First-principles data

r2SCAN run on monoclinic InScTl₂Se₄ (P2/m) finished: mean distance from the In site to its 6 nearest neighbours = 2.783 Å
r2SCAN+rVV10 run on monoclinic BiAs₂InSe₂Te₄ (Pm) finished: mean distance from the In site to its 6 nearest neighbours = 3.035 Å
r2SCAN run on monoclinic YIn₂AlN₄ (C2/m) finished: mean distance from the In site to its 6 nearest neighbours = 2.341 Å
HSE06 run on NaInCr2O8 (C2/m) finished: mean distance from the In site to its 6 nearest neighbours = 2.150 Å
r2SCAN+D3(BJ) run on monoclinic In₂STe₂ (P2/m) finished: mean distance from the In site to its 6 nearest neighbours = 2.915 Å